Calculated properties

Q: What does harmonic transition-state theory on rev-vdW-DF2 give for the surface reaction CH3CH2I* → CH3CHI* + H* on the (111) face of iridium at an initial methylcyclopentadienyl (MeCp) coverage of 1.9 nm⁻² (periodic surface cell of 1.61 square nanometres) (remark: this method missed its lab check on clean surfaces' barriers; the barrier may be too high, as the path starts above the reactants' lowest state)?
A: The log10(kf/s⁻¹) at 200 °C is 2.4, the log10(kf/s⁻¹) at 300 °C is 4.2, the log10(kf/s⁻¹) at 400 °C is 5.4 and the log10 of the reverse rate coefficient in s⁻¹ per surface site at 300 °C, for unit coverages of the reacting species is 2.5.

Q: What does transition-state theory on r2SCAN+rVV10 with PBEsol's prefactor give for Bi adatom at a close-packed Ta(110) step (remark: this method missed its lab check on barriers; the program warned about an electronic state; the slab's magnetism may be an artefact; the prefactor is assumed, and may be tenfold off)?
A: The interlayer mass-transport rate per path, exchange mechanism, downward, at 25 °C is 0.00017 s⁻¹, the interlayer mass-transport rate per path, exchange mechanism, downward, at 100 °C is 0.26 s⁻¹, the interlayer mass-transport rate per path, exchange mechanism, downward, at 250 °C is 1100 s⁻¹ and the interlayer mass-transport rate per path, exchange mechanism, downward, at 400 °C is 110000 s⁻¹.

Q: What does rev-vdW-DF2 give for TaF5 on C2H5-covered, Al-terminated Al3Ta(110) (C2H5 coverage 5.0 nm⁻²) (periodic surface cell of 1.4 square nanometres) (remark: the layer rearranges into a higher form than its reference, and a lower one may exist)?
A: The q_ads (Bader) is -1.92 e, the Δφ on adsorption is 0.28 eV and the highest-frequency harmonic mode of the adsorbate is 593 1/cm.

Task: estimate the r2SCAN+rVV10 result for Rh4 cluster adsorbed on the clean (-111) surface of monoclinic ZrO2 (before reaction with the surface) (remark: this method missed its lab check).
Answer: heaped or upright minus flat-lying energy difference -0.49 eV

Q: What does DFT-HSE06 give for an Al vacancy near the interface of SiO2 on the polar faces of Al0.25Ga0.75N (5.9 Å from interface 1 toward the Al0.25Ga0.75N bulk, metal-polar (0001) Al0.25Ga0.75N/SiO2 boundary, bonds to 4 N) (remark: one site in one model; a metastable level; a broken-symmetry spin state; this method missed its lab check; includes rebonding)?
A: The trap energy ET − Ev in Al0.25Ga0.75N band-edge reference, vertical transition +1 → 0 is 1.16 eV, the relaxation energy after the vertical transition from charge +1 to 0 is 0.61 eV and the mass-weighted atomic displacement on charge capture or emission, ΔQ (+1/0) is 2.6 amu^½ Å.

Q: What does DFT-PBEsol give for the band of the bend of OH bonded to Si (mixed with the Si-O stretch of OH bonded to Si; motion of the slab's own bonds; the lower in wavenumber of 2 such; 4 modes per cell) at the reacting site after the step O-MoOCl3* + H2O → O-MoOCl2(OH)* + HCl (earlier: MoOCl4 binds at O-H and loses Cl as HCl) on α-cristobalite SiO2(101) with a single-silanol density of 4.9 nm⁻² (slab model with a cell area of 1.6 nm²) (remark: such values missed their lab check in r2SCAN+rVV10; the product may have lower forms)?
A: The intensity-weighted harmonic frequency ΣI_iω_i/ΣI_i is 973 1/cm.

Q: What does ωB97M-V//ωB97X-D3(BJ) give for the gas-phase OA reaction Rh(C2H4)2(acac) + Si2H6 ⟶ Rh(C2H4)2(SiH3)2(acac) (acac: acetylacetonate)?
A: The Eckart-barrier tunneling enhancement factor at the highest saddle point at 100 °C is 1, the Eckart-barrier tunneling enhancement factor at the highest saddle point at 200 °C is 1, the Eckart-barrier tunneling enhancement factor at the highest saddle point at 300 °C is 1 and the Eckart-barrier tunneling enhancement factor at the highest saddle point at 400 °C is 1.

Task: estimate the DFT-HSE06 result for Ba_Hf–Ta_Hf in baddeleyite-type HfO2 (lowest-energy configuration for each charge state) (remark: the spin is unsure; the pair may not be bound; the supercell may bias an open shell's anisotropy; not checked against measurements).
Answer: ε(-2/-3) − E_VBM at ΔV/V = -1.5% (hydrostatic) 5.704 eV, ε(-2/-3) − E_VBM at ΔV/V = +1.5% (hydrostatic) 5.549 eV, defect level E(-2/-3) − Ev, (001) biaxial strain of +2% 5.485 eV, thermodynamic transition level ε(-2/-3) relative to the valence band maximum, uniaxial stress along [100] giving -1% strain 5.684 eV and thermodynamic transition level ε(-2/-3) relative to the valence band maximum, uniaxial stress along [100] giving +1% strain 5.569 eV

Task: estimate the r2SCAN+rVV10 result for initially bare amorphous Al2O3, after adsorbing 9.9 HBr per nm² (1.11 nm² cell) (remark: a rebuilt layer, which a real surface needn't reach; from a provisional projection; one patch of a glass that a learned potential made).
Answer: bond-averaged ICOHP before surface treatment for the retained back bonds to oxygen of a raised surface aluminum atom binding 3 added Br -7.52 eV and ⟨ICOHP⟩ of intact Al–O back bonds after modification (lifted surface Al carrying 3 added Br) -4.89 eV

Q: What does optB88-vdW//rev-vdW-DF2 give for CH3C(CH3)NCCH3* on Al/Cu-terminated θ-CuAl2(101) (remark: the same calculation in rev-vdW-DF2 missed its lab check)?
A: The ΔEf (vs. CH4(g), NH3(g), H2(g)) is 4.42 eV.

Task: estimate the r2SCAN+rVV10 result for antipolar orthorhombic (Pbca) ZrO2 doped with 6.25 cat.% Ga, charge-compensated by oxygen vacancies on 1.56% of the O sites (in-plane lattice fixed to the polar phase's (001) plane at -3% biaxial strain, most stable orientation of this phase, one Zr30Ga2O63 special quasirandom structure).
Answer: Ga effective coordination number 5.2, mean bond length of gallium atoms 1.997 Å, Zr effective coordination number 6.7, mean bond length of zirconium atoms 2.138 Å, O effective coordination number 3.4 and mean bond length of oxygen atoms 2.127 Å

Q: What does DFT-HSE06 give for As_Ga–Te_As in GaAs (charge 0, spin 1/2, about C3v symmetry, nucleus: Te with 3 Ga at 2.63 Å, part of the defect, 3.43 Å from the atom with the most spin) (remark: the isotropic part lacks core polarization; in a test radical the isotropic part was over 25% off the all-electron value)?
A: The Fermi contact hyperfine coupling of ¹²⁵Te is -44.4 MHz and the anisotropic ¹²⁵Te hyperfine constant b (A∥ = a + 2b) is -12.8 MHz.

Task: estimate the LAK on r2SCAN geometries result for AlP (F-43m) at 6.25% Zn occupancy of the Al site (1.5×10²¹ Zn atoms per cm³) (neutral dopants on a regular lattice, r2SCAN cell of the dopant-free crystal, SOC off) (remark: the same calculation in HSE06 missed its lab check).
Answer: theoretical change in the gap between the host-like VBM and CBM on doping -0.074 eV

Task: estimate the HSE06+D3(BJ) result for an S vacancy with added N near the interface of amorphous HfO2 on monolayer MoS2 (1.5 Å into the monolayer MoS2 from interface 1) (remark: one site in one model; this method missed its lab check).
Answer: E(+1/0) − Ev, 1L-MoS2 0.30 eV and E(0/-1) − Ev, 1L-MoS2 0.90 eV

Task: estimate the DFT-r2SCAN result for an O atom (bonded to 1 In, 2 Ga and 1 Zn; 3.69 Å from the defect) at an O vacancy (charge 0; the missing O was bonded to 2 Ga and 1 Zn; nearest metals Ga at 1.6 Å, Ga at 1.9 Å, Zn at 2.6 Å, Ga at 3.0 Å and Ga at 3.1 Å) in amorphous In-Ga-Zn-O (In:Ga:Zn = 1:2:1) (remark: not checked against measurements; a learned potential made the glass; with the core hole its sign may differ).
Answer: initial-state O 1s core-level shift (CLS) from the mean O binding energy in the defect-free film 0.27 eV and initial-state O 1s core-level shift (CLS) from the same atom's binding energy in the pristine structure 0.05 eV

Task: estimate the DFT-r2SCAN result for an O atom (bonded to 3 In; 3.67 Å from the defect) at an O vacancy holding one H (charge -1; as H on metal; the missing O was bonded to 3 In and 1 Ga; nearest metals Ga at 1.7 Å, In at 1.9 Å, In at 2.4 Å, In at 2.5 Å and In at 3.6 Å) in In-Ga-O in the amorphous phase (In:Ga at. ratio 3:1) (remark: not checked against measurements; a learned potential made the glass; it may ionize in a larger cell; metals trap two of the electrons, and in HSE06 such forms are almost never as stable as charge +1; without the cell's charged background, about 0.2 eV higher per unit of positive charge; with the core hole its sign may differ).
Answer: initial-state O 1s core-level shift (CLS) from the mean O binding energy in the defect-free film -0.19 eV and initial-state O 1s core-level shift (CLS) from the same atom's binding energy in the pristine structure -0.09 eV

Task: estimate the PBEsol on rescaled r2SCAN geometries result for an excess boron atom in a-Ti42Si8N50 (in one cell, at the most stable site, with nearby atoms N 1.50, N 1.50, Si 2.10, Ti 2.40, Ti 2.81, Ti 2.96, Ti 2.97 Å away, without zero-point energy) (remark: not checked against measurements; the glass itself settled at a site, which makes this unsure; a cell of the glass isn't fully settled; a learned potential made the glass).
Answer: dissolution energy at the most stable site, per atom, with α-rhombohedral B as reference -1.19 eV

Task: estimate the rev-vdW-DF2 result for the reaction Ru(cymene)(chd)* → Ru(chd)* + cymene* on Ru(0001) precovered with 3.8 NH per nm² (1.59 nm² cell, chd: 1,3-cyclohexadiene, cymene: p-cymene) (remark: this method missed its lab check on clean surfaces' barriers; the clean surface's value is doubtful; DFT didn't follow the whole path; the saddle is mainly another motion than the bond's breaking; it binds differently on the clean surface).
Answer: ΔEa,app (covered − clean), with gas-phase reference states 0.71 eV

Q: What does r2SCAN+rVV10 give for the etch step NF3(g) → F (on 1 Zn) + F (on 2 Zn) + NF (on 1 O), with the surface's Zn-O formed, and Zn-O parted (NF3 breaking its N-F bond) on clean (10-10) face of ZnO in the wurtzite structure (lateral cell size: 1.34 nm²) (remark: so low a frequency is only rough)?
A: The TS imaginary frequency (lower bound) is 111 1/cm.

Q: What does TASK give for C_i near the SiO2/4H-SiC(0001) and (000-1) interfaces (structure model 3) (4H-SiC(000-1)/a-SiO2, C face, interface 2, 5.0 Å into a-SiO2, with 1 O + 1 Si nearest neighbours in charge state +2 and 1 O + 2 Si in charge state -2) (remark: one site in one model; one charge is only metastable; includes a wider rearrangement of the stack; the same calculation in HSE06 missed its lab check)?
A: The (+1/0) charge transition level above the VBM of 4H-SiC is -0.08 eV and the (0/-1) charge transition level above the VBM of 4H-SiC is 3.64 eV.

Q: What does DFT-r2SCAN give for the point defect V_Sc in cubic Sc2O3 (Ia-3) (Sc site with O coordination number 6 and average bond distance 2.12 Å, supercell moment 1 μB for charge 0, 0 μB for charge -1) (remark: one charge is never the lowest (negative U); such values missed their lab check)?
A: The energy released on relaxing charge state 0 from the equilibrium geometry of charge state -1 to its own is 1.04 eV, the Huang–Rhys factor on the q = 0 potential energy surface, starting from the q = -1 structure is 20, the effective vibrational energy ħΩ of the charge 0 state along the 0/-1 configuration coordinate is 45 meV, the energy released on relaxing charge state -1 from the equilibrium geometry of charge state 0 to its own is 1.40 eV, the Huang–Rhys factor on the q = -1 potential energy surface, starting from the q = 0 structure is 27 and the effective vibrational energy ħΩ of the charge -1 state along the 0/-1 configuration coordinate is 46 meV.

Task: estimate the PBEsol ΔSCF on r2SCAN+rVV10 geometries result for an N atom (bonded to 2 C and Si; one of 3 alike) of intact adsorbed SiH(NMe2)3 on pristine Cu(111) (surface coverage 1.14 nm⁻²) (remark: not checked against measurements; the hole is probably overscreened in this small cell).
Answer: EB(N 1s) + Φ(adsorbate-free surface) − EB(N 1s, N bonded to 2 C and Si in gas-phase SiH(NMe2)3) -0.04 eV

Q: What does G0W0@ωB97X-D3(BJ)//ωB97X-D3(BJ) give for gaseous Al(SiMe3)Cl2 (name: dichloro(trimethylsilyl)aluminium) (remark: not checked against measurements)?
A: The electron binding energy of occupied level 8, numbered downward from the highest with degenerate levels taken together is 14.2 eV, the electron binding energy of occupied level 9, numbered downward from the highest with degenerate levels taken together is 14.6 eV, the electron binding energy of occupied level 10, numbered downward from the highest with degenerate levels taken together is 14.6 eV, the electron binding energy of occupied level 11, numbered downward from the highest with degenerate levels taken together is 15.0 eV, the electron binding energy of occupied level 12, numbered downward from the highest with degenerate levels taken together is 16.2 eV and the electron binding energy of occupied level 13, numbered downward from the highest with degenerate levels taken together is 22.3 eV.

Task: estimate the DFT-PBEsol result for an ordered alloy with Si on 1 of 8 In sites in InP (F-43m) (neutral In7SiP8 supercell, space group F-43m, uniaxial tension along [111], all other stress components relaxed).
Answer: Cauchy stress at 15% tensile strain 11.1 GPa, Cauchy stress at 16.2% tensile strain 11.4 GPa, Cauchy stress at 17.5% tensile strain 11.3 GPa, Cauchy stress at 17.8% tensile strain 11.2 GPa, Cauchy stress at 18.1% tensile strain 11.1 GPa and Cauchy stress at 18.4% tensile strain 10.9 GPa

Q: What does r2SCAN+rVV10 give for the reaction As(CH3)3(g) → As(CH3)2* + CH3* (dissociative adsorption; As(CH3)2 goes to the As atom and CH3 to the In atom) at two bonded surface atoms (bare In and bare As) on clean (110) surface of InAs (1.57 nm² simulation cell) (remark: not checked against measurements)?
A: The pre-reaction adsorption energy, negative when bound is -1.09 eV and the ΔE_rxn from the separated reactants to the product is -0.82 eV.

Task: estimate the optB88-vdW//rev-vdW-DF2 result for the reaction Rh(CH2CHCH2)(CO)2* → Rh(CH2CHCH2)(CO)* + CO* on Si-terminated MnP-type RhSi(011) (axes b < a < c) precovered with 7.6 CH3 per nm² (periodic surface cell of 1.58 square nanometres) (remark: the same calculation in rev-vdW-DF2 missed its lab check on clean surfaces' barriers; the layer rearranges into a higher form than its reference, and a lower one may exist; the barrier may be far too high, as the path may not begin at the reactant's lowest pose; the search may have missed a lower arrangement of the layer).
Answer: activation barrier relative to the adsorbed reactant 0.74 eV

Task: estimate the r2SCAN ΔSCF result for an O atom (bonded to 3 Al at 1.79 to 1.97 Å; 2.6 Å from the defect's centre; 3.8 Å into the amorphous Al2O3 from the electrode's outer plane) at F on O's site (2.1 Å into the amorphous Al2O3 from the electrode's outer plane) in a stack of TaN(001)/a-Al2O3/TaN(001) (+4.8 O/nm²) (remark: atoms' shifts narrowly missed their lab check; one small model of the interface; the stack has a lower, rebuilt form; the shift's zero is unsure by a few tenths of an eV).
Answer: O 1s CLS vs. the mean BE 3–5.5 Å from the metal in defect-free a-Al2O3 -0.06 eV

Q: What does B3LYP-D4/C-PCM give for the first transition state in the aqueous cleavage of the Si-H bond of Si(SiH3)(OH)2-H (a cluster model of silicon) by F⁻ with NH4⁺ (3 further explicit waters, etchant at 1 mol/L, its parts already together, associative path; at this point: Si-F forms)?
A: The d(Si–H) for the bond to the leaving group is 1.480 Å, the magnitude of the imaginary wavenumber is 55 1/cm, the forming Si–F bond distance is 2.343 Å and the angle between the forming bond and the leaving-group bond is 79 degrees.

Task: estimate the ωB97X-D3(BJ) result for the reactant complex of the gas-phase protolysis GaF3 + CH3C(O)OH → Ga(CH3C(O)O)F2 + HF (singlet).
Answer: H–F distance (bond formed in the reaction) 1.51 Å and H–F Mayer BO (bond made in the reaction) 0.16

Task: estimate the DFT-r2SCAN result for interstitial Cl at the 90° Shockley partial in Ge (Fd-3m) (Burgers vector 1/6⟨112⟩, line along ⟨110⟩, glide plane (111), core structure: glide set, with the single-period reconstruction, one defect per 16.1 Å of line) (remark: this method missed its lab check in Si; the clean core has a lower form, which was corrected for; the core shifts or is rebuilt, so it depends on the defects' spacing; may include the metastable core's own relaxation).
Answer: dislocation binding energy for a Fermi level 0.02 eV above the valence band maximum, positive if attractive 1.51 eV and dislocation binding energy for a Fermi level 0.25 eV above the valence band maximum, positive if attractive 1.97 eV

Q: What does transition-state theory on r2SCAN+rVV10 with PBEsol's prefactor give for an isolated Mo adatom on Ti(0001) under 3% biaxial tensile strain (remark: not checked against measurements; the search for paths was incomplete; functionals disagree on its spin)?
A: The single-path hopping rate in the most favorable direction at 25 °C is 3.4e+10 s⁻¹ and the single-path hopping rate in the most favorable direction at 100 °C is 7.5e+10 s⁻¹.

Task: estimate the optB88-vdW//rev-vdW-DF2 result for Rh(CH2CHCH2)(CO)2(ads) → Rh(CO)2(ads) + CH2CHCH2(ads) on RhAl(110) (Al/Rh termination, Al precoverage 15.8 nm⁻²) (periodic surface cell of 1.01 square nanometres) (remark: the same calculation in rev-vdW-DF2 missed its lab check on clean surfaces' barriers; the surface itself rearranges; DFT didn't follow the whole path; the saddle is mainly another motion than the bond's breaking).
Answer: activation barrier relative to the adsorbed reactant 0.31 eV and ETS − E(gas-phase reactant) -1.96 eV